Computed values

* β-trisilicon tetranitride, carbon–oxygen complex (C(N)–O(i)), charge +2, spin 1/2, on the N site with 3 Si at a mean 1.73 Å, about C1 symmetry, nucleus: C with 1 O at 1.38 Å, 1 N at 1.46 Å and 1 Si at 1.85 Å, part of the defect and with the most spin: r2SCAN on HSE06 geometries net spin on the atom (in its Voronoi cell) 0.698 electrons
* wurtzite GaN with Lu on 16.7% of the cation sites, (0001) film at +1% biaxial strain, one quasi-random Ga40Lu8N48 cell: HSE06 on r2SCAN+rVV10 geometries (remark: this method missed its lab check) computed band gap (counting any defect levels) 3.10 eV
* dimerized Ge(100)-(2×1), θ(H) = 1 ML, one H on every dimer atom, reaction Ge-H* + AlMe3 → Ge-AlMe2* + CH4 (ligand exchange on a hydrogen-ended surface), 1.28 nm² surface cell: HSE06-D3(BJ)//r2SCAN+rVV10 (remark: not checked against measurements) adsorption energy before reaction (negative if bound) -0.71 eV, reaction energy (from the separated reactants to the separated products) -1.09 eV, reaction energy (from the separated reactants to the adsorbed products, before desorption) -1.34 eV, desorption energy of the gaseous product 0.25 eV
* Cl interstitial in an amorphous In-Ga mixed oxide (In:Ga = 1:2 by moles of metal), at a site hosting a chloride anion at q = -1, Cl coordinated to Ga (2.47 Å) and In (2.50 Å), EF = EC, ½Cl2 reference: HSE (remark: a learned potential made the glass; not checked against measurements; one site in one model) formation energy (charge -1) -0.36 eV
* substrate-free Hf0.5Zr0.5O2 film with a thickness of 6 cation layers, cut parallel to the (001) plane of the polar Pca21 crystal, polar axis: c, cation order: alternating Hf/Zr planes, HCl uptake per face: 1 per 26 Å² cell, face labels: by as-cut polarization: HSE06 on r2SCAN+rVV10 geometries (remark: not checked against measurements; the film left that phase as it relaxed, and what it became depends on the search; sensitive to the arrangement of H) vacuum level at the polarization's positive face minus that at its negative face 0.00 eV
* the reaction Ir(acac)3* → Ir(CH3C(O)CC(CH3)O)(acac)2* + H* on Ir(111) precovered with 5.0 O per nm², 1.61 nm² cell, acac: acetylacetonate: r2SCAN+rVV10//rev-vdW-DF2 (remark: the same calculation in rev-vdW-DF2 missed its lab check on clean surfaces' barriers; any barrier to entering the layer is left out) energy of the transition state relative to the gas-phase reactant -1.96 eV
* gas-phase dissociation Ge(OH)(OiPr)⁺ → Ge(OH) + OiPr⁺ (rearranged): ωB97M-V//ωB97X-D3(BJ) (remark: not checked against measurements) dissociation energy at 0 K 0.44 eV
* V_O + H + F complex near the a-HfO2/a-InGa3Zn2O8 interface, 0.2 Å deep in a-HfO2, measured from interface 1: HSE (remark: one site in one model; includes a wider rearrangement of the stack; a lower structure may be missing; not checked against measurements) passivation reaction energy (negative if exothermic) exchanging atoms with H2 molecules and F2 molecules (Fermi level at mid-gap of amorphous InGa3Zn2O8) -4.23 eV, passivation reaction energy (negative if exothermic) from HF (Fermi level at mid-gap of amorphous InGa3Zn2O8) -1.32 eV
* oxygen-vacancy–nitrogen complex near the interface of an amorphous Al2O3 film on amorphous InGaZn4O7, 2.2 Å deep in a-InGaZn4O7, measured from interface 1: r²SCAN (remark: one site in one model; a lower structure may be missing; not checked against measurements) passivation reaction energy (negative if exothermic) exchanging atoms with N2 molecules (Fermi level at mid-gap of amorphous InGaZn4O7) 1.11 eV, passivation reaction energy (negative if exothermic) from NH3, releasing 3/2 H2 (Fermi level at mid-gap of amorphous InGaZn4O7) 2.10 eV
* monoclinic hafnium(IV) oxide (P21/c), phosphorus atom occupying an oxygen lattice site (PO), O site, CN = 4 (Hf), d_avg = 2.20 Å, M = 0 μB (q = +5), 1 μB (q = +4), metastable at q = +5: HISS (remark: it has rearranged away from the named sites; one charge is never the lowest (negative U); an unsure charge correction; such values missed their lab check) vertical emission energy if radiative (electron capture at charge +5) 1.26 eV, vertical photoionization energy (electron release from charge +4) 6.18 eV
* gaseous bis(hexafluoroacetylacetonato)palladium (Pd(hfac)2), C atom (bonded to 3 F and C; one of 4 alike), molecule in vacuo: PBEsol ΔSCF on r2SCAN+rVV10 geometries (remark: its lab check passed, but lacked some of these elements) core-level C 1s binding energy (from the vacuum level, calibrated to one measured line) 298.42 eV, core-level C 1s binding-energy shift (relative to C bonded to 4 H in gaseous CH4) 7.58 eV
* amorphous multicomponent oxide with In, Ga and Zn cations in a mole ratio of 2:3:1, Zn atom (bonded to 4 O at 1.92 to 2.06 Å), defect-free, melt-quenched sample 1: LAK on r2SCAN geometries (remark: such values missed their lab check; a learned potential made the glass) quadrupole coupling C_Q of ⁶⁷Zn -18.5 MHz
* H–Cs pair (neutral atoms, isolated), lowest state found, E(AB) − E(A) − E(B): scalar-relativistic ωB97M-V (remark: not checked against measurements) interaction energy (0.25 Å apart) 736.0 eV, interaction energy (0.3 Å apart) 497.0 eV, interaction energy (0.35 Å apart) 348.5 eV, interaction energy (0.4 Å apart) 253.8 eV, interaction energy (0.45 Å apart) 190.7 eV, interaction energy (0.5 Å apart) 146.9 eV
* electron-induced loss of a singly charged chlorine cation from gas-phase TiCl2(OH)2 leaving neutral TiCl(OH)2 and 2 free electrons: r2SCAN-D4//ωB97X-D3(BJ) (remark: not checked against measurements) thermochemical threshold energy at 0 K 17.38 eV
* TiCl4 adsorption on clean P6_3mc ZnO(10-10), adsorbed as the whole molecule, 0.75 per square nanometre: r2SCAN+rVV10 (remark: at best metastable, as a reacted form is lower in r2SCAN+rVV10) net Bader charge on the adsorbate -0.26 e, vacuum level shift on adsorption 0.54 eV
* wurtzite AlN with Nd on 8.33% of the cation sites, stress-free, one quasi-random Al44Nd4N48 cell: r2SCAN+rVV10 (remark: this method missed its lab check) optical permittivity perpendicular to c 4.62, optical permittivity along c 4.76
* gas-phase reaction Ru(EtCp)Et(CO)2 → Ru(EtCp)H(CO)2 + C2H4: transition-state theory on PBE0-D3(BJ) (remark: not checked against measurements) log10 of the high-pressure rate constant in s⁻¹ (200 °C) -8.6, log10 of the high-pressure rate constant in s⁻¹ (300 °C) -4.7, log10 of the high-pressure rate constant in s⁻¹ (400 °C) -1.9
* alpha-diarsenic triselenide, tungsten interstitial (W(i)), growth conditions chosen to minimise the dopant's formation energy, W chemical potential -1.38 eV referenced to the element: r2SCAN+rVV10 with HSE06 band edges (remark: a lower state may be missing; the defect may not keep this charge in a larger cell; an unsure finite-size correction; not checked against measurements) formation energy with Fermi level at valence band top (charge +5) 2.16 eV, formation energy with Fermi level at valence band top (charge +4) 1.65 eV
* cubic diamond (carbon), nitrogen–oxygen complex (NC–OC), charge +1, C3v symmetry, atom: the defect's N, with 3 C as neighbours: RPBE at r2SCAN's lattice single-atom (Einstein) wavenumber (stiffest axis, with all other atoms held) 976 cm-1
* charge-compensated Nd-doped tetragonal HfO2 (P42/nmc) with Nd on 12.5% of cation sites and vacancies on 3.12% of O sites, fully relaxed Hf28Nd4O62 supercell, one special quasi-random structure: DFT-LDA (remark: the same calculation in r2SCAN+rVV10 missed its lab check; the cell is held, and may deform if free; linear only in small fields) mean static permittivity (at fixed strain) 35.6, lowest principal static permittivity (at fixed strain) 25.2, middle principal static permittivity (at fixed strain) 32.5, highest principal static permittivity (at fixed strain) 49.2
* gaseous AlCl2(OPh), name: dichloro(phenoxo)aluminium: binary-encounter-Bethe (BEB) theory on Hartree-Fock orbitals with an ωB97M-V threshold (remark: not checked against measurements) electron-impact ionization rate coefficient (Maxwellian electrons, kT = 2 eV) 5.9e-16 m³/s, electron-impact ionization rate coefficient (Maxwellian electrons, kT = 3 eV) 4.4e-15 m³/s, electron-impact ionization rate coefficient (Maxwellian electrons, kT = 5 eV) 2.8e-14 m³/s, electron-impact ionization rate coefficient (Maxwellian electrons, kT = 10 eV) 1.4e-13 m³/s
* CoSi2 (cobalt disilicide) (Fm-3m), 0.2 at% Si above stoichiometry: PBEsol + transition-state theory with r2SCAN vibrations (remark: the same calculation in r2SCAN missed its lab check on diffusion in compounds; a lower path may exist) Arrhenius activation energy at 300 °C of the net-transport (not tracer) diffusivity of Co 2.55 eV
* Al3Lu (Pm-3m), antisite aluminum on the lutetium sublattice (AlLu): RPBE + dilute-defect thermodynamics (remark: not checked against measurements) effective (Arrhenius) formation energy at 300 °C (stoichiometric crystal) 1.37 eV, effective (Arrhenius) formation energy at 300 °C (0.2 at.% excess Al) -0.01 eV, effective (Arrhenius) formation energy at 300 °C (0.2 at.% excess Lu) 3.29 eV
* Mo3Al (Pm-3n), hydrogen interstitial (H(i)), competing low-energy geometry, H–Mo coordination number 4, d(H–nearest ideal Mo site) = 1.75 Å: r²SCAN (remark: not checked against measurements) relative energy (above r2SCAN's most stable site, which has H next to 3 Mo and 1 Al; without zero-point energy) 0.05 eV
* the sublimation 2 PbBr2(s) → Pb2Br4(g), chain structure, space group Pnma, 4 formula units per primitive cell: rev-vdW-DF2 (remark: this method missed its lab check on differences between like compounds) change in zero-point energy on sublimation -1.2 kJ/mol
* clean (100) surface of TiN, reaction Ru(EtCp)2 → C14H17Ru* + H* (by C-H scission, on the surface's metal atoms; Ru(EtCp)2 = bis(ethylcyclopentadienyl)ruthenium), 1.16 nm² supercell: RPBE//r2SCAN+rVV10 (remark: r2SCAN+rVV10 missed its lab check on barriers; crowded by its periodic images; its electronic state is in doubt) activation barrier (from the adsorbed state) 1.83 eV
* gaseous MoOCl(NMe2)⁻, doublet, anion of: chloro(dimethylamido)oxomolybdenum: ωB97M-V//ωB97X-D3(BJ) electronic energy of the quartet relative to the doublet 0.25 eV
* gas-phase oxidative addition MoCp(CO)(NO) + NH3 → MoH(NH2)Cp(CO)(NO): ωB97M-V//ωB97X-D3(BJ) (ωB97X-V for some structures) Eckart tunneling factor at the highest transition state (100 °C) 2.1, Eckart tunneling factor at the highest transition state (200 °C) 1.6, Eckart tunneling factor at the highest transition state (300 °C) 1.4, Eckart tunneling factor at the highest transition state (400 °C) 1.3
* reaction HfCl4(g) + SiH2Cl2(g) → Hf(SiHCl2)Cl3(g) + HCl(g): CCSD(T)//ωB97X-D3(BJ) (remark: not checked against measurements; its basis overbinds saddles with such heavy atoms, so the barrier is probably too low) activation enthalpy at 298 K (from separated reactants, singlet path) 197.1 kJ/mol
* slab model of the orthorhombic Pbcn ZrO2 (100) surface (free-standing, 8 cation layers), hkl relative to a 5.0 Å × 5.6 Å × 5.2 Å cell, unpassivated: r2SCAN+rVV10 (remark: not checked against measurements) energy of the crystal that it was cut from relative to the bulk monoclinic (P21/c) phase 142.5 meV per cation
* one Br atom on free-standing monolayer 1H-WS2 with one S vacancy in the upper face: rev-vdW-DF2 on r2SCAN+rVV10 geometries (remark: r2SCAN+rVV10 missed the one such barrier measured; bonds of the sheet break open; partly strain, at r2SCAN+rVV10's lattice constant) energy relative to the free atom (at the transition state for passing through) 5.95 eV, energy relative to ½ Br2 (at the transition state for passing through) 7.19 eV
* amorphous multicomponent oxide with In, Ga and Zn cations in a mole ratio of 1:3:2, Zn atom (bonded to 4 O; 3.54 Å from the defect) at an O vacancy (charge 0; the missing O was bonded to 1 In, 1 Ga and 2 Zn; nearest metals Ga at 1.5 Å, Zn at 1.5 Å, Zn at 2.3 Å, In at 2.7 Å and Ga at 3.4 Å): LAK on r2SCAN geometries (remark: such values missed their lab check; a learned potential made the glass) quadrupole coupling C_Q of ⁶⁷Zn 18.8 MHz